Computed values

orthorhombic TlNa₅O₄ (space group Pmmn) by DFT-r2SCAN => formation energy -1.3 eV per atom
orthorhombic GaAu₂ (space group Cmc2₁) by DFT-r2SCAN => formation energy -0.1 eV per atom
hexagonal Be₂MoC₂ (space group P6₃/mmc) by DFT-PBE => formation energy -0.2 eV per atom
monoclinic AcLaH₂Cl₄ (space group Pm) by DFT-HSE06 => formation energy -2.0 eV per atom
hexagonal IrOs₃ (space group P6₃/mmc) by DFT-PBE => formation energy 0.0 eV per atom
hexagonal Al₃GaNi₂Sc₃ (space group P6̄) by DFT-r2SCAN => formation energy -0.7 eV per atom
orthorhombic ScLiK₂As₂ (space group Ibam) by HSEsol => formation energy -0.9 eV per atom
monoclinic AuO (space group C2/m) by r2SCAN+rVV10 => formation energy -0.1 eV per atom
monoclinic MgNa₂SiS₄ (space group Pc) by r2SCAN+rVV10 => formation energy -1.3 eV per atom
monoclinic ZrCuCsTe₃ (space group P2/m) by r2SCAN+rVV10 => formation energy -0.9 eV per atom
hexagonal Re₂B (space group P6₃/mmc) by DFT-r2SCAN => formation energy -0.2 eV per atom
tetragonal Pd₂KP₂ (space group P4/mmm), spin polarization neglected by r2SCAN+rVV10 => formation energy -0.5 eV per atom
orthorhombic Hg₃Cs₂Te₄ (space group Pbcn) by r2SCAN+rVV10 => formation energy -0.6 eV per atom
orthorhombic monofluorosilane (SiH₃F) (space group Pnma) by r2SCAN+D4 => formation energy -0.8 eV per atom
hexagonal VTi₄S₅ (space group P6̄m2), spin polarization neglected by DFT-r2SCAN => formation energy -1.5 eV per atom
tetragonal Tl₂BrCl (space group I4₁md) by r2SCAN+rVV10 => formation energy -1.1 eV per atom
triclinic V₂FeNiO₈ (space group P1) by r2SCAN+U => formation energy -1.9 eV per atom
CeVO4 (space group P3121) by DFT-r2SCAN => formation energy -3.2 eV per atom
tetragonal Mn₂Na₂OS₂ (space group I4/mmm) by r2SCAN+rVV10 => formation energy -1.4 eV per atom
monoclinic Ag₅Tl₃Se₄ (space group Pm) by DFT-PBE => formation energy -0.2 eV per atom
rhombohedral iron titanium trioxide (FeTiO₃) (space group R3̄), spin polarization neglected by r2SCAN+U => formation energy -2.3 eV per atom [experiment: FeTiO3 (ilmenite, R-3): formation enthalpy = -1236.6 kJ/mol (298.15 K)]
tetragonal lutetium orthotantalate (LuTaO₄) (space group I4₁/a) by r2SCAN+rVV10 => formation energy -3.6 eV per atom
rhombohedral Cd₁₁Pd₆Ba₂ (space group R3̄m) by DFT-r2SCAN => formation energy -0.4 eV per atom
Y3Mg4Ga2 (space group P-62m) by DFT-r2SCAN => formation energy -0.4 eV per atom
hexagonal NbHoBS (space group P6₃mc) by DFT-PBE => formation energy -0.9 eV per atom
monoclinic BiLi₃F₆ (space group Cc) by DFT-r2SCAN => formation energy -2.9 eV per atom
hexagonal NiTaSi (space group P6̄2m) by DFT-PBE => formation energy -0.6 eV per atom
orthorhombic Ir₅Si₃ (space group Cmcm) by DFT-r2SCAN => formation energy -0.4 eV per atom
orthorhombic TiPdBaS₃ (space group Cmcm) by DFT-r2SCAN => formation energy -1.5 eV per atom
hexagonal SbTeF (space group P6₃mc) by r2SCAN+D4 => formation energy -1.0 eV per atom
rhombohedral Zr₂NaAsTe₂ (space group R3̄m) by r2SCAN+rVV10 => formation energy -1.2 eV per atom
monoclinic KSeO₃ (space group P2₁/m) by DFT-r2SCAN => formation energy -1.3 eV per atom